First-principles data

- KNbO3 (Amm2): DFT-r2SCAN computed band-gap energy 2.50 eV
- RhPt5 (C2/m): DFT-PBEsol (remark: without LO-TO splitting) top zone-centre optical mode 212 1/cm